DFT results

formula & space group & functional & remark & formation energy per atom [eV/atom] \\
\hline
tetragonal Tl2SbBi & I-42d & AM05 & doubtful: it includes the strain energy of another functional's geometry & 0.17 \\
cubic intermetallic LiNbOsSn & F-43m & MACE-MPA-0+D3(BJ) (machine-learned potential) & - & -0.33 \\